DFT results

| compound | space group | system | theory | substitution energy [eV] |
|---|---|---|---|---|
| Cu3 Nb1 S2 Te2 | Cmm2 | phosphorus dopant on a sulfur site (P$_{S}$), site fraction 1/8 | SevenNet-0 (machine-learned potential) | 1.13 |